Simulation summary

Within GGA-PBEsol, neutral V$_\text{Pt}$ in Pt$_{2}$B (Fddd) (24-atom cell, B-rich) is found to have an E$_{f}$ of 1.26 eV.